Computed values

| Compound | Case | Theory | Remark | Quadrupole coupling C_Q of ¹⁷O [MHz] |
|---|---|---|---|---|
| low-density amorphous structure of InGaZnO$_4$ at 5.24 grams per cubic centimetre | O atom (bonded to 3 In and 1 Zn; to 2 In and 1 Zn without the defect; 2.79 Å from the defect) at interstitial H (charge -1; as H on metal; nearest metals In at 1.8 Å, In at 2.8 Å, Ga at 3.0 Å, Zn at 3.2 Å and In at 3.3 Å) | LAK on r²SCAN geometries | such values missed their lab check; a learned potential made the glass; usually not the lowest form at this charge; includes a lasting rearrangement of the glass | 3.69 |